Calculated properties

[GGA-PBE] zircon-type scandium orthoarsenate, (110) slab, 9.7 Å film: surface energy = 0.69 J/m2
[GGA-PBE] CaGa2As2 (space group R-3m, #166), (11-20) slab, 4.0 Å film: surface energy = 0.55 J/m2
[PET-OMat-S (machine-learned potential)] MnFe2CoNi2 (space group P2/m, #10), (001) slab, 12.2 Å film: surface energy = 1.90 J/m2
[WC] L10 NiFe (space group P4/mmm, #123), (110) slab, 8.7 Å film (remark: doubtful: it includes the strain energy of another functional's geometry): surface energy = 2.74 J/m2
[PET-MAD-S 1.6 (machine-learned potential)] ThRhSi3 (space group I4mm), (100) surface, 6.4 Å film: surface energy = 1.34 J/m2
[LAK] α-cristobalite germanium oxide (space group P41212, #92), (001) slab, 9.1 Å film (remark: doubtful: it includes the strain energy of another functional's geometry): surface energy = 1.68 J/m2
[r²SCAN] Pb3SSeTe (space group P3m1, #156), (11-20) slab, 6.5 Å film (remark: doubtful: it includes the strain energy of another functional's geometry): surface energy = 0.45 J/m2
[LDA (VWN)] L12 PdPt3, (111) slab, 11.4 Å film (remark: doubtful: it includes the strain energy of another functional's geometry): surface energy = 2.10 J/m2
[LDA] ordered TiNiGe0.5Si0.5 (space group P21/m, #11), (010) slab, 7.3 Å film (remark: doubtful: it includes the strain energy of another functional's geometry): surface energy = 2.86 J/m2
[PET-MAD-S 1.6+D3(BJ) (machine-learned potential)] Si2GeN4 (space group P21/m), (010) surface, 7.4 Å film: surface energy = 2.96 J/m2
[r²SCAN] TiV4Si3 (space group I4/mcm, #140), (101) slab, 6.3 Å film (remark: doubtful: it includes the strain energy of another functional's geometry): surface energy = 2.21 J/m2
[PBE+D3(BJ)] Al2InN3 (space group P-3m1, #164), (10-10) slab, 7.9 Å film (remark: doubtful: it includes the strain energy of another functional's geometry): surface energy = 3.27 J/m2
[EAM (force field)] WMo5 (space group C2/m, #12), (100) slab, 3.8 Å film: surface energy = 2.59 J/m2
[r²SCAN+rVV10] B2 ScAg, (110) slab, 9.6 Å film (remark: doubtful: it includes the strain energy of another functional's geometry): surface energy = 1.43 J/m2
[GGA-PBEsol] tetragonal tungsten silicide, (101) slab, 11.9 Å film: surface energy = 2.43 J/m2
[PBEsol+D3(BJ)] ordered In0.5Al0.5As (space group P-3m1, #164), (10-10) slab, 10.0 Å film (remark: doubtful: it includes the strain energy of another functional's geometry): surface energy = 1.09 J/m2
[GGA-PBE] ordered InP0.5Sb0.5 (space group R3m, #160), (11-20) slab, 8.8 Å film (remark: doubtful: it includes the strain energy of another functional's geometry): surface energy = 0.33 J/m2
[r²SCAN] SrCu2N2 (space group P2/m, #10), (110) slab, 10.0 Å film: surface energy = 0.17 J/m2
[GGA-PBEsol] high-temperature tetragonal niobyl phosphate, (100) slab, 6.5 Å film: surface energy = 1.13 J/m2
[r²SCAN] manganese monophosphide (space group Pnma, #62), (100) slab, 5.2 Å film (remark: doubtful: it includes the strain energy of another functional's geometry): surface energy = 2.71 J/m2
[PET-OMat-S (machine-learned potential)] delafossite PdCoO2 (space group R-3m), (11-20) surface, 5.7 Å film: surface energy = 1.28 J/m2
[GGA-PBE] HfTa2C3 (space group Immm, #71), (001) slab, 4.8 Å film: surface energy = 3.81 J/m2
[GGA-PBE] TiMoN2 (space group P-3m1, #164), (10-10) slab, 4.9 Å film (remark: doubtful: it includes the strain energy of another functional's geometry): surface energy = 1.79 J/m2
[PW91] BaCo2As2 (space group I4/mmm, #139), (101) slab, 7.4 Å film (remark: doubtful: it includes the strain energy of another functional's geometry): surface energy = 0.96 J/m2